Computed values

According to r²SCAN, the Y-Zn-Ga compound Y₂Zn₇Ga [#115] has a plasma frequency of 5.75 eV, a root mean square (RMS) electron velocity on the Fermi surface of 7.31 ×10⁵ m/s, a product of resistivity and mean free path of 11.5 ×10⁻¹⁶ Ω m², a minimum plasma frequency of 5.14 eV, a maximum plasma frequency of 6.03 eV and a resistivity–mean free path product along the best axis of 10.4 ×10⁻¹⁶ Ω m².
According to GW (G0W0 from r²SCAN), Pr₂Ta₂O₇Cl₂ [#12] (remark: 4f levels left out) has a calculated energy gap of 5.0 eV.
According to r²SCAN, the La-Rh-Al compound La₄RhAl [#216] has a magnetization of 0.042 T and a spin polarization at the Fermi level of 33 %.
At the r²SCAN+U+rVV10 shifted to the HSE06 gap level, NaCaMnBr5 [C2/c] shows a refractive index at 589 nm nearly parallel to a* of 1.78, a n at 589 nm along the indicatrix axis 8° from the crystallographic c axis of 1.78 and an index of refraction along b at a wavelength of 589 nm of 1.79.
At the r²SCAN level, the Ta-Pd-Au compound TaPd₆Au [#123] shows an ε_2^inter(0.5 eV) of 28, an ε_2^inter(0.75 eV) of 17, an ε_2^inter(1 eV) of 19, an ε_2^inter(1.25 eV) of 25, an ε_2^inter(1.5 eV) of 30 and an ε_2^inter(2 eV) of 45.
According to HSE, C₂₀H₂₈N₆O₆S₂ [#2] has a calculated energy gap of 3.8 eV.
According to HSE, NaCr(SO4)2 [C2/m] has a calculated energy gap of 4.9 eV.
At the r²SCAN level, the Hf-Rh-Ir-Ga compound HfRhIrGa [#119] shows a DOS at E_F with SOC of 0.22 per eV per atom.
At the r²SCAN with spin–orbit coupling level, the Ti-Cr-Rh-Ga compound TiCrRhGa [#216] shows a spin magnetization μ₀M of 0.77 T.
According to r²SCAN+U, NaBaNpBr₆ (sodium barium neptunium bromide) [#163] has a local magnetic moment on Np of 3.78 μ_B.
According to r²SCAN, the Pt-Au-Ga compound Pt₂AuGa₄ [#12] has an ε_2^inter(3 eV) of 15 and an ε_2^inter(5 eV) of 6.2.
According to r²SCAN+rVV10 shifted to the HSE06 gap, AgIn₃Te₄ (silver indium telluride) [#115] has a refractive index at 589 nm (E ⊥ c) of 2.91 and a c-axis refractive index at 589 nm of 3.04.
At the HSE level, Tl₂AgMnBr₆ (thallium silver manganese bromide) [#148] shows a calculated energy gap for one spin direction of 4.18 eV.
At the r²SCAN shifted to the HSE06 gap level, α-Eu₂GeS₄ shows a calculated optical absorption onset relative to E_g of 0.03 eV, a direct optical absorption onset E_onset at 10 μm⁻¹ of 2.35 eV, a linear absorption coefficient (direct transitions, 589 nm) of 2.4 per μm and an ideal solar cell efficiency η (thickness L = 0.5 μm, direct absorption) of 21.2 %.
According to r²SCAN, Pd5Te [C2/m] has a Re ε_r at 633 nm wavelength of -6.6 and an imaginary permittivity ε″ at 633 nm of 19.
According to r²SCAN shifted to the HSE06 gap with spin–orbit coupling, BiGaSnO₅ (bismuth gallium tin oxide) [#15] has a n at 589 nm along the indicatrix axis 32° from the crystallographic c axis of 2.22, a n(589 nm) at 56° from the a axis of 2.30 and an index of refraction along b at a wavelength of 589 nm of 2.32.
At the r²SCAN+rVV10 level, LaBiSe₃ (lanthanum bismuth selenide) [#63] shows a hole effective mass along c of 0.22 m_e, a hole eff. mass (a direction) of 0.27 m_e and a hole eff. mass (b direction) of 0.38 m_e.
According to r²SCAN, the Ta-V-Mn compound TaVMn₄ [#216] has a magnitude of the V quadrupole coupling constant of 0.948 MHz, a V NQR frequency ν_NQR (highest line) of 0.203 MHz, a zz component of the Mn electric-field-gradient tensor in its principal axis system of -1.87 ×10²¹ V/m², an EFG asymmetry (Mn) of 0.16, a magnitude of the Mn quadrupole coupling constant of 14.9 MHz and a Mn NQR frequency ν_NQR (highest line) of 4.44 MHz.
At the r²SCAN level, Na3Si17 [Fd-3m] shows an ε_2^inter(0.5 eV) of 49, an ε_2^inter(0.75 eV) of 18, an ε_2^inter(1 eV) of 6.1, an ε_2^inter(1.25 eV) of 3.7, an ε_2^inter(1.5 eV) of 2.2 and an ε_2^inter(2 eV) of 1.3.
At the r²SCAN level, Ba3Ir4Si16 [I4/mmm] shows an ε_2^inter(0.5 eV) of 92, an ε_2^inter(0.75 eV) of 68, an ε_2^inter(1 eV) of 39, an ε_2^inter(1.25 eV) of 27, an ε_2^inter(1.5 eV) of 19 and an ε_2^inter(2 eV) of 14.
At the r²SCAN level, CsP4N7 [Pnma] shows a per-atom electron population of the occupied Cs(5p) states of 6.0, a centroid of the occupied Cs 5p PDOS (E_VBM = 0) of -6.52 eV, a per-atom electron population of the occupied P(3p) states of 1.5, a centroid of the occupied P 3p PDOS (E_VBM = 0) of -7.35 eV, a per-atom electron population of the occupied N(2p) states of 4.3 and a centroid of the occupied N 2p PDOS (E_VBM = 0) of -3.91 eV.
According to r²SCAN+rVV10, C₂₂H₂₄Eu₂O₁₆ [#2] has a per-atom electron population of the occupied Eu(5d) states of 1.1, a centroid of the occupied Eu 5d PDOS (E_VBM = 0) of -3.86 eV, a per-atom electron population of the occupied Eu(4f) states of 6.2, a centroid of the occupied Eu 4f PDOS (E_VBM = 0) of -1.01 eV, a per-atom electron population of the occupied H(1s) states of 0.6 and a centroid of the occupied H 1s PDOS (E_VBM = 0) of -5.25 eV.
According to r²SCAN+rVV10, cubic perovskite barium zirconium sulfide has a pressure derivative of the band gap of -18.2 meV/GPa, a calculated band-gap deformation potential dE_g/d ln V of 1.46 eV, a calculated a_V (lowest direct gap) of 2.07 eV and a modulus of hydrostatic compression of 80.3 GPa.
According to GW (G0W0 from r²SCAN), olivine-type calcium orthogermanate has a calculated energy gap of 6.5 eV.
At the r²SCAN+rVV10 level, V₂S₉ (vanadium sulfide) [#15] shows a crystal density of 2.80 g/cm3.
According to r²SCAN, Ti2RhPd2 [Cmcm] has a N(E_F) of 0.61 per eV per atom.
At the r²SCAN level, Y₂CO [#166] shows an average partial charge on yttrium by Bader partitioning of 1.89 e, an average partial charge on carbon by Bader partitioning of -2.26 e and an average partial charge on oxygen by Bader partitioning of -1.53 e.
At the r²SCAN+rVV10 level, LiIn₅Cl₆ (lithium indium chloride) [#12] shows a shortest Li–Cl distance of 2.49 Å and a shortest In–Cl distance of 2.83 Å.
At the r²SCAN level, the 237Np Mössbauer spectrum of Ba2CrNpS6 [C2/m] shows a Np isomer shift relative to NpAl₂ of -18 mm/s.
According to r²SCAN, ordered Zr₀.₅Ti₀.₅Sb [#4] has a per-atom electron population of the occupied Zr(4d) states of 3.3, a normalized first moment of the occupied Zr 4d projected density of states about E_F of -2.18 eV, a per-atom electron population of the occupied Ti(3d) states of 3.0, a normalized first moment of the occupied Ti 3d projected density of states about E_F of -1.48 eV, a per-atom electron population of the occupied Sb(5s) states of 1.6 and a normalized first moment of the occupied Sb 5s projected density of states about E_F of -9.87 eV.
According to r²SCAN, BaZn₂GaP (barium zinc gallium phosphide) [#107] has a plasma frequency of 3.13 eV, a root mean square (RMS) electron velocity on the Fermi surface of 7.09 ×10⁵ m/s, a product of resistivity and mean free path of 37.1 ×10⁻¹⁶ Ω m², a minimum plasma frequency of 2.38 eV, a maximum plasma frequency of 3.44 eV and a resistivity–mean free path product along the best axis of 31.6 ×10⁻¹⁶ Ω m².
According to r²SCAN, Sc5RuZn4 [P4/mmm] has a Re ε_r at 633 nm wavelength of 1.1 and an imaginary permittivity ε″ at 633 nm of 16.